| formula | symmetry | case | theory | remark | result |
|---|---|---|---|---|---|
| gaseous PtMe | - | name: methylplatinum | G0W0@ωB97X-D3(BJ)//ωB97X-D3(BJ) | not checked against measurements | binding energy of occupied level 7, counted from the highest, with levels of like energy grouped 14.1 eV; binding energy of occupied level 8, counted from the highest, with levels of like energy grouped 22.0 eV |
| monoclinic HfO2 | - | magnesium–titanium complex (Mg_Hf–Ti_Hf), net magnetization 0 μB (q = 0), 1 μB (q = -1), metastable geometry for q = -1 | DFT-r2SCAN | one charge is never the lowest (negative U); one vibration describes it poorly; from an extrapolated curve; such values missed their lab check | Huang–Rhys factor in charge state 0, starting from the geometry of charge state -1 30 |
| bare MgO(100) | - | C atom (in C4F5; bonded to 2 F and C) of reacted hexafluorobutadiene (split into C4F5 (on Mg and O) and F (on Mg)), coverage 0.71 per nm² | r2SCAN+rVV10 | other products may be lower | interatomic distance between bonded C and F atoms 1.31 Å; d_C-C 1.33 Å; height along the surface normal, measured from the adsorbate-free slab's topmost heavy atom 4.4 Å |
| non-crystalline In-Ga oxide of metal composition In:Ga = 1:1 | - | O atom (bonded to 1 In and 2 Ga; 3.57 Å from the defect) at an O vacancy holding two H (charge 0; as two H on metals; the missing O was bonded to 2 In and 1 Ga; nearest metals Ga at 1.7 Å, In at 2.2 Å, In at 2.2 Å, In at 3.6 Å and Ga at 3.7 Å) | LAK on r2SCAN geometries | such values missed their lab check; a learned potential made the glass | C_Q (e²qQ/h) of ¹⁷O 4.63 MHz |
| Q³ α-cristobalite SiO2(101) surface (4.9 SiOH nm⁻²) | - | band of the Si-O stretch of OH bonded to Hf and Si (one mode per cell) at the reacting site before the step O-HfCl3* + HCOOH → O-HfCl2(O2CH)* + HCl (earlier: HfCl4 binds at O-H and loses Cl as HCl), cell area 1.6 nm² | r2SCAN+rVV10 | such values missed their lab check in r2SCAN+rVV10; less sure, as it couples to atoms that were held | vibrational frequency in the harmonic approximation 829 cm-1; harmonic frequency ω of the deuterated analog (D for H) 809 cm-1 |
| hexagonal La2O3 | P-3m1, No. 164 | hafnium–nitrogen complex (Hf_La–N_O), most stable configuration of each charge state | DD-r2SCAN | not checked against measurements | lowest principal elastic dipole moment at charge 0 (positive sign: defect expands the lattice) -5.1 eV; second-largest principal component of the elastic dipole tensor for charge state 0 (positive if the defect expands the lattice) -5.1 eV; highest principal component of the elastic dipole tensor, P_max (charge state 0, positive for expansion of the host) -0.6 eV |
| tetragonal ordered Mg0.5Zn0.5Se | P-4m2, No. 115 | boron atom occupying a zinc lattice site, ordered phase of the alloy | DD-RSH-CAM | - | nearest-neighbour B–Se distance, charge state +1 2.11 Å; off-center displacement of B (charge state +1) 0.00 Å; nearest-neighbour B–Se distance, charge state -1 2.18 Å; off-center displacement of B (charge state -1) 1.51 Å |
| initially bare 4H-SiC(11-20) slab + 14.9 H nm⁻² | - | 1.07 nm² surface cell | r2SCAN+rVV10 | - | avg. Bader partial charge, added H on 1 C 0.03 e; average H–C bond length of added H bonded to 1 C 1.097 Å |